Simulation summary

We ran DFT (LDA) on Co8GeN (P-42m) and found that its total magnetic moment per atom is 0.90 Bohr magnetons per atom.
We ran GFN1-xTB (tight binding) on GeN8Si4Zr (I-4) (+1.6% biaxial strain in the (001) plane) and found that its effective mass of electrons is 1.10 m_0.